At the r2SCAN+rVV10 with HSE06 band edges level, Fm-3m NaH(100) on Fm-3m CaO(100) shows a VBM of NaH relative to CaO of 0.436 eV and a CBM of NaH relative to CaO of 0.0202 eV.

At the r2SCAN+rVV10 with HSE06 band edges level, Fm-3m NaCl(100) on I41/amd TiO2(112) shows a VBM of NaCl relative to TiO2 of 0.297 eV and a CBM of NaCl relative to TiO2 of 3.39 eV.

At the r2SCAN+rVV10 with HSE06 band edges level, CaS(100) grown on In2Ge2O7(110) shows a VBM of CaS relative to In2Ge2O7 of 2.12 eV and a CBM of CaS relative to In2Ge2O7 of 1.63 eV.

At the r2SCAN+rVV10 with HSE06 band edges level, ZnSe(110) grown on KNbO3(100), fit 4 shows a VBM of ZnSe relative to KNbO3 of 2.20 eV and a CBM of ZnSe relative to KNbO3 of 1.25 eV.

According to r2SCAN+rVV10 with HSE06 band edges, Fm-3m NaBr(100) on P4/nmm PrSF(001) (remark: 4f levels left out) has a VBM of NaBr relative to PrSF of -1.38 eV and a CBM of NaBr relative to PrSF of 1.89 eV.

At the r2SCAN+rVV10 with HSE06 band edges level, Pnma Sb2S3(100) on Pm-3m LaAlO3(110) shows a VBM of Sb2S3 relative to LaAlO3 of 1.78 eV and a CBM of Sb2S3 relative to LaAlO3 of -1.31 eV.

At the r2SCAN+rVV10 with HSE06 band edges level, NaInS2(10-14) grown on NaHoS2(10-14) (remark: 4f levels left out) shows a VBM of NaInS2 relative to NaHoS2 of 0.119 eV and a CBM of NaInS2 relative to NaHoS2 of -0.187 eV.

According to r2SCAN+rVV10 with HSE06 band edges, CaS(100) grown on NaInSe2(10-14) has a VBM of CaS relative to NaInSe2 of -0.748 eV and a CBM of CaS relative to NaInSe2 of 0.866 eV.

At the r2SCAN+rVV10 with HSE06 band edges level, P42/mnm ZnSb2O6(100) on I4/mmm Ba2SnO4(001) shows a VBM of ZnSb2O6 relative to Ba2SnO4 of -2.48 eV and a CBM of ZnSb2O6 relative to Ba2SnO4 of -4.09 eV.

At the r2SCAN+rVV10 with HSE06 band edges level, SrSe(100) grown on Rb2PtS2(011) shows a VBM of SrSe relative to Rb2PtS2 of -0.832 eV and a CBM of SrSe relative to Rb2PtS2 of -0.302 eV.

At the r2SCAN+rVV10 with HSE06 band edges level, NaBr(100) grown on KNdTe2(10-14) (remark: 4f levels left out) shows a VBM of NaBr relative to KNdTe2 of -2.69 eV and a CBM of NaBr relative to KNdTe2 of 1.06 eV.

According to r2SCAN+rVV10 with HSE06 band edges, InI(111) grown on CuGaSe2(110) has a VBM of InI relative to CuGaSe2 of 0.226 eV and a CBM of InI relative to CuGaSe2 of 0.278 eV.

At the r2SCAN+rVV10 with HSE06 band edges level, La2O2S(0001) grown on Y2O3(110) shows a VBM of La2O2S relative to Y2O3 of 0.962 eV and a CBM of La2O2S relative to Y2O3 of -0.633 eV.

At the r2SCAN+rVV10 with HSE06 band edges level, SrTiO3(110) grown on Sr2Ta2O7(010) shows a VBM of SrTiO3 relative to Sr2Ta2O7 of 0.813 eV and a CBM of SrTiO3 relative to Sr2Ta2O7 of -0.209 eV.

According to r2SCAN+rVV10 with HSE06 band edges, LiCl(100) grown on cubic CdS(100) has a VBM of LiCl relative to CdS of -1.77 eV and a CBM of LiCl relative to CdS of 4.01 eV.

At the r2SCAN+rVV10 with HSE06 band edges level, Fd-3m Si(100) on I-43d Bi4Ge3O12(100), fit 2 shows a VBM of Si relative to Bi4Ge3O12 of 2.40 eV and a CBM of Si relative to Bi4Ge3O12 of -1.07 eV.

According to r2SCAN+rVV10 with HSE06 band edges, cubic LaAlO3(110) grown on NbRuSb(110) has a VBM of LaAlO3 relative to NbRuSb of -3.25 eV and a CBM of LaAlO3 relative to NbRuSb of 0.628 eV.

According to r2SCAN+rVV10 with HSE06 band edges, CdAs2(100) grown on GaAs(111)B has a VBM of CdAs2 relative to GaAs of -0.385 eV and a CBM of CdAs2 relative to GaAs of -0.781 eV.

According to r2SCAN+rVV10 with HSE06 band edges, LiCl(100) grown on Nd2O3(01-11) (remark: 4f levels left out) has a VBM of LiCl relative to Nd2O3 of -1.66 eV and a CBM of LiCl relative to Nd2O3 of 0.959 eV.

According to r2SCAN+rVV10 with HSE06 band edges, Fd-3m ZnGa2O4(110) on Pnma CaZrO3(001) has a VBM of ZnGa2O4 relative to CaZrO3 of -0.109 eV and a CBM of ZnGa2O4 relative to CaZrO3 of -1.32 eV.

According to r2SCAN+rVV10 with HSE06 band edges, BaSb2O6(10-12) grown on AgTcO4(001) has a VBM of BaSb2O6 relative to AgTcO4 of -0.611 eV and a CBM of BaSb2O6 relative to AgTcO4 of 1.74 eV.

According to r2SCAN+rVV10 with HSE06 band edges, Fm-3m NaBr(100) on F-43m TiCoSb(100) has a VBM of NaBr relative to TiCoSb of -3.95 eV and a CBM of NaBr relative to TiCoSb of -0.0127 eV.

At the r2SCAN+rVV10 with HSE06 band edges level, Fm-3m CaSe(100) on Pbam Bi2Al4O9(100) shows a VBM of CaSe relative to Bi2Al4O9 of 0.532 eV and a CBM of CaSe relative to Bi2Al4O9 of -0.481 eV.

According to r2SCAN+rVV10 with HSE06 band edges, I-4 BAsO4(100) on I4/mmm Ca4Sb2O(001) has a VBM of BAsO4 relative to Ca4Sb2O of -6.58 eV and a CBM of BAsO4 relative to Ca4Sb2O of -1.20 eV.